{"formula": "(112̄0) SrMgAu₂Zn₂ surface", "sg": "#164", "case": "9.0-Å-thick slab", "xc": "rMS-RPBEl", "work function φ [eV]": 3.47}
{"formula": "(110) Ni₈Sb surface", "sg": "#139", "case": "10.6-Å-thick slab", "xc": "r²SCAN", "remark": "doubtful", "work function φ [eV]": 4.76}